Computed values

According to r²SCAN, Ti3Mo4C7 (R-3m) has a volume of 10.1 Å³/atom. According to HSE06, Ca2LuSnN (P4/mmm) has a calculated band gap of 0.00 eV. At the Boltzmann equation in r2SCAN+U level, CuPd3O4 (Pmna) (temperature: 300) (remark: without scattering by spins) shows a mean lattice thermal conductivity in r2SCAN+U at 300 K of 55.4 W/(m K), a lattice thermal conductivity in its worst direction at 300 K by the Boltzmann equation in r2SCAN+U of 50.53 W/(m K) and a ratio of the best direction's lattice thermal conductivity to the worst's at 300 K by the Boltzmann equation in r2SCAN+U of 1.15. At the a learned potential, on a structure that the potential relaxed and DFT didn't level, MgTiVN3 (P63mc) shows a volume by a learned potential, on a structure that it relaxed and DFT didn't of 9.19 Å³ per atom, a formation energy by a learned potential, on a structure that it relaxed and DFT didn't of -1.321 eV per atom and an energy above rivals by a learned potential, on a structure that it relaxed and DFT didn't of 33 meV per atom. According to r²SCAN, CaLuB3O7 (Cmm2) has a magnetic moment of 0.00 μB/atom. According to r2SCAN+rVV10, GaAl3Te6 (P1) has a volume of 31.7 Å³/atom. According to r²SCAN, the (01-15) face of Sc2PdB3C3Bi (R3) has a surface energy of 1.51 J/m2. At the r²SCAN level, Mg14GeO13 (R-3m) shows a width of the clear window above the lowest plasmon of 0.12 eV, a width of the hyperbolic range of photon energy of 1.32 eV, a chroma C* of 37, a lightness L* of 53, a redness a* of -2 and a yellowness b* of 37. According to AMSET without the carriers' screening of phonons (r2SCAN's bands fitted to HSE06's, with spin-orbit coupling), KTl3Te2SeS (P21) (temperature: 300, bands: hse06, carriers: electrons, doping: 19) has a Seebeck coefficient with 10¹⁹ electrons per cm³ at 300 K by AMSET of -220 μV/K, a peak power factor with electrons at 300 K by AMSET of 8.6 μW/(cm K²), a peak power factor with electrons at 300 K by AMSET along the best axis of 16.1 μW/(cm K²), a ratio of the best axis's peak power factor with electrons at 300 K by AMSET to the worst axis's at that doping of 3.3 and a peak figure of merit with electrons at 300 K for an assumed lattice of 0.17. According to GGA-PBEsol, the (011) face of TaReNiB2 (Imm2) (treated as non-magnetic) has a surface energy of 3.69 J/m2. According to r2SCAN+rVV10, AcSb (Fm-3m) has a bulk modulus of 54 GPa. At the r²SCAN level, Sr2Sn2V4WMoO22 (P1) shows an electronic permittivity by r2SCAN of 3.82. According to r²SCAN, Ti5B4C3 (P-3m1) has a volume of 9.3 Å³/atom. At the r²SCAN level, KPt2Zn2 (I4/mmm) shows a mean ε2 of the transitions between bands from 800 to 2500 nm of 12.3, a mean absorption of a small sphere in water from 700 to 1350 nm of 7.2 μm² per μm³ and a mean absorption of a small sphere in water from 400 to 700 nm of 18.9 μm² per μm³. At the Boltzmann equation in PET-MAD, on a structure that the potential relaxed and DFT didn't level, Zn2GaO2N (P63mc) (temperature: 300) shows a mean lattice thermal conductivity at 300 K by the Boltzmann equation in a learned potential of 50.80 W/(m K), a lattice thermal conductivity in its best direction at 300 K by the Boltzmann equation in a learned potential of 54.33 W/(m K), a lattice thermal conductivity in its worst direction at 300 K by the Boltzmann equation in a learned potential of 43.75 W/(m K), a ratio of the best direction's lattice thermal conductivity to the worst's at 300 K by the Boltzmann equation in a learned potential of 1.24, a mean lattice thermal conductivity with one isotope of each element at 300 K by the Boltzmann equation in a learned potential of 56.56 W/(m K) and a mean width of the phonons, as a share of their frequency, at 300 K by the Boltzmann equation in a learned potential of 0.73 %. At the r2SCANh, of the electrons alone, at long wavelengths level, Rb4Hf4Ge3O16 (Pc) shows a birefringence of 0.007 and a refractive index of 1.586. According to GGA-PBEsol, Mg13GeO12 (R-3m) has a density of 3.70 g/cm³, an energy above competing phases of 28 meV/atom and a states at Fermi level of 0.02 per eV per atom. At the r²SCAN level, YTaIr2Sb2 (I-42d) shows a formation energy of -0.88 eV/atom. According to r2SCAN+rVV10, the (01-18) face of ZnBeTe2 (R3m) has a surface energy of 0.48 J/m2. According to HSE06, In2TiS5 (C2/m) has a calculated band gap of 1.66 eV. According to r²SCAN, Pd6Au2O9 (C2/c) has a formation energy of -0.44 eV/atom. According to r²SCAN, Mg8Pd9Sn8 (F-43m) has a formation energy of -0.58 eV/atom. At the HSE06 level, BaZnOSe (Cmcm) shows a formation energy of -1.88 eV/atom. At the HSE06 level, TlBiTe2 (Fd-3m) (remark: without spin-orbit coupling) shows a calculated band gap of 0.75 eV.